formula  symmetry  functional  bulk modulus [GPa]
MgSe₂Te₄Zn₅  P3m1, No. 156  DFT-PBEsol  51
Co₂Hf₃Pt₂Si₅  Pmm2, No. 25  MACE-MPA-0 (machine-learned potential)  177
CoNi₆Zr  P4/mmm, No. 123  DFT-PBEsol  205
CuNiRu₄  P3m1, No. 156  PET-OMat-S (machine-learned potential)  239
NbIr2Co  P4/mmm  PET-OMat-S (machine-learned potential)  267
MgHg3SeTe3  R3m  DFT-r2SCAN  41
AlPd₃  Pm-3m, No. 221  DFT-r2SCAN  184
Al₂MgY₃  P4/mmm, No. 123  DFT-HSE06  58
AlN₂Ti₃ MAX phase  -  DFT-r2SCAN  193
Rh4CuNiAl6  C2/m  DFT-PBEsol  188
CuHfIr  Cmcm, No. 63  SevenNet-0 (machine-learned potential)  160
Hf4Fe3Ir  P4/mmm  DFT-PBEsol  192
Ag4Cu3Al  I4/mmm  DFT-r2SCAN  124
GeHfRh  Pnma, No. 62  PET-OMAD-S (machine-learned potential)  168
TaTi3  I4/mmm  DFT-r2SCAN  133
Al₈Au  I4/mmm, No. 139  EAM (force field)  81